First-principles data

When an In atom (bonded to 5 O; to 6 O without the defect; 2.51 Å from the defect) at an O vacancy holding one H (charge +1; as H on metal; the missing O was bonded to 1 In and 3 Ga; nearest metals Ga at 2.0 Å, Ga at 2.3 Å, Ga at 2.4 Å, In at 2.5 Å and Ga at 3.7 Å) in glassy InGaZnO$_4$ is calculated with HSE06 on r2SCAN geometries (remark: such values missed their lab check, which had only other elements; a learned potential made the glass), the quadrupole coupling C_Q of ¹¹⁵In is 199 MHz.

We ran r²SCAN on an In atom (neighbours O at 1.98, 2.05, 2.08 and 2.10 Å; nearest metal Ga at 3.17 Å; 3.45 Å from the defect) at interstitial H (charge +1; as a hydroxyl; nearest metals In at 2.6 Å, In at 2.6 Å, Ga at 2.7 Å, In at 3.1 Å and Zn at 3.2 Å) in amorphous In-Ga-Zn-O (In:Ga:Zn = 10:1:1) (remark: such values missed their lab check, which had only other elements; a learned potential made the glass; the sign means little, as η is near 1) and found that its quadrupole coupling C_Q of ¹¹⁵In is 225 MHz and its field-gradient asymmetry η is 0.99.

We ran LAK on r2SCAN geometries on an In atom (bonded to 5 O; 3.06 Å from the defect) at interstitial H (charge -1; as a hydroxyl; nearest metals Ga at 2.4 Å, In at 2.8 Å, In at 2.9 Å, In at 3.1 Å and Ga at 3.1 Å) in amorphous In-Ga-Zn-O (In:Ga:Zn = 3:2:1) (remark: such values missed their lab check, which had only other elements; a learned potential made the glass; metals trap two of the electrons, and in HSE06 such forms are almost never as stable as charge +1; includes a lasting rearrangement of the glass) and found that its quadrupole coupling C_Q of ¹¹⁵In is -184 MHz.

When an In atom (bonded to 6 O at 2.12 to 2.24 Å) in amorphous In-Ga-Zn oxide (In:Ga:Zn = 2:1:1) (defect-free, quenched sample 1) is calculated with HSE06 on r2SCAN geometries (remark: such values missed their lab check, which had only other elements; a learned potential made the glass), the quadrupole coupling C_Q of ¹¹⁵In is 129 MHz.

When an In atom (bonded to 6 O; to 5 O without the defect; 2.72 Å from the defect) at interstitial H (charge -1; as a hydroxyl; nearest metals Zn at 2.4 Å, Zn at 2.4 Å, In at 2.7 Å, In at 2.7 Å and Ga at 2.7 Å) in amorphous In-Ga-Zn oxide (In:Ga:Zn = 5:1:3) is calculated with r²SCAN (remark: such values missed their lab check, which had only other elements; a learned potential made the glass; it may ionize in a larger cell; metals trap two of the electrons, and in HSE06 such forms are almost never as stable as charge +1; the sign means little, as η is near 1), the quadrupole coupling C_Q of ¹¹⁵In is 195 MHz and the field-gradient asymmetry η is 0.97.

We ran HSE06 on r2SCAN geometries on an In atom (bonded to 6 O; to 5 O without the defect; 2.64 Å from the defect) at interstitial H (charge -1; as a hydroxyl; nearest metals In at 2.6 Å, Zn at 2.7 Å, In at 2.7 Å, In at 2.7 Å and Zn at 2.8 Å) in amorphous ternary oxide containing indium and zinc in a mole ratio of 2 to 1 (remark: such values missed their lab check, which had only other elements; a learned potential made the glass; it may ionize in a larger cell; metals trap two of the electrons, and in HSE06 such forms are almost never as stable as charge +1) and found that its quadrupole coupling C_Q of ¹¹⁵In is 219 MHz.

When an In atom (bonded to 5 O at 2.09 to 2.16 Å) in glassy In$_2$O$_3$ (pristine, quenched model 3) is calculated with r2SCAN with semicore states (remark: such values missed their lab check, which had only other elements; a learned potential made the glass; the sign means little, as η is near 1), the quadrupole coupling C_Q of ¹¹⁵In is 214 MHz.

When an In atom (bonded to 5 O and 1 H; to 6 O without the defect; 2.00 Å from the defect) at an O vacancy holding one H (charge -1; as H on metal; the missing O was bonded to 3 In and 1 Ga; nearest metals In at 1.7 Å, Ga at 2.2 Å, In at 2.2 Å, Ga at 2.5 Å and Ga at 3.5 Å) in amorphous ternary oxide containing indium and gallium in a mole ratio of 2 to 1 is calculated with LAK on r2SCAN geometries (remark: such values missed their lab check, which had only other elements; a learned potential made the glass; metals trap two of the electrons, and in HSE06 such forms are almost never as stable as charge +1), the quadrupole coupling C_Q of ¹¹⁵In is 258 MHz.

We ran HSE06 on r2SCAN geometries on an In atom (bonded to 5 O at 2.07 to 2.28 Å) in amorphous In-Ga-Zn oxide (In:Ga:Zn = 3:1:2) (defect-free, quenched sample 7) (remark: such values missed their lab check, which had only other elements; a learned potential made the glass) and found that its quadrupole coupling C_Q of ¹¹⁵In is -228 MHz.

We ran r²SCAN on an In atom (neighbours O at 2.17, 2.24, 2.27, 2.31 and 2.37 Å; H at 1.76 Å; nearest metal In at 3.33 Å; 1.76 Å from the defect) at an O vacancy holding two H (charge 0; as two H on metals; the missing O was bonded to 2 In and 2 Zn; nearest metals Zn at 1.8 Å, In at 2.2 Å, In at 2.4 Å, Zn at 3.0 Å and Ga at 3.4 Å) in amorphous In-Ga-Zn-O (In:Ga:Zn = 1:1:2) (remark: such values missed their lab check, which had only other elements; a learned potential made the glass) and found that its quadrupole coupling C_Q of ¹¹⁵In is -346 MHz and its field-gradient asymmetry η is 0.39.

When an In atom (bonded to 5 O and 1 H; to 5 O without the defect; 2.30 Å from the defect) at interstitial H (charge -1; as H on metal; nearest metals Zn at 1.6 Å, In at 2.3 Å, In at 2.6 Å, Ga at 3.4 Å and In at 3.6 Å) in amorphous In-Ga-Zn-O (In:Ga:Zn = 2:2:1) is calculated with HSE06 on r2SCAN geometries (remark: such values missed their lab check, which had only other elements; a learned potential made the glass; usually not the lowest form at this charge), the quadrupole coupling C_Q of ¹¹⁵In is -218 MHz.